[LDA] NbMoIr2Al4 (P-4m2): density of states within about 0.2 eV of the Fermi level = 0.715 states/eV per atom
[MS2] In2Ga2N3As (Pmm2), (010) plane strained biaxially by +3.6%, remaining dimensions unchanged: density of states within about 0.2 eV of the Fermi level = 0.113 states/eV per atom